Simulation summary

* Fe2Ni8PdPt in P2/m, +2% (001) biaxial strain: PET-OMat-S (machine-learned potential) strain energy E_s 9.374 meV/atom, mean in-plane stress σ_∥ (positive = tensile) 6.283 GPa
* ordered Ge0.5Si0.5O2 in P-6m2, pressurized to 8 GPa: PBE0 calculated bandgap 7.45 eV
* cubic LaAlO3 in Pm-3m, +3% uniaxial strain along [110]: DFT (PBE) calculated bandgap 3.22 eV [expt.: unstrained LaAlO3 (perovskite, R-3c): band gap 5.6 eV]
* MoN2Zr in P-3m1: DFT (PBEsol) a 2.938 angstrom, lattice constant c 5.810 angstrom, crystallographic density D_x 8.229 g/cm3, mean nearest-neighbor separation 2.207 angstrom
* ordered Ge0.25Si0.75 in Cm, +2% uniaxial strain parallel to [001]: DFT (PBE) a 10.85 angstrom, b 3.898 angstrom, lattice constant c 13.17 angstrom, crystallographic density D_x 2.806 g/cm3, mean nearest-neighbor separation 2.384 angstrom, shortest center-to-vertex distance in the Ge coordination polyhedron 2.390 angstrom
* Hf2GeSiO8 in I-4: DFT (PBEsol) (remark: doubtful) lattice constant c 10.45 angstrom
* CSiTaV in R3m, pressurized to 10 GPa: WC density of electronic states g(E) within roughly 0.2 eV on either side of the Fermi level 0.907 states/eV per atom, mean Fermi speed 3.412 10⁵ m/s
* YTe in P-6m2: DFT (PBEsol) (remark: without LO-TO splitting) highest Γ-point phonon frequency 183 1/cm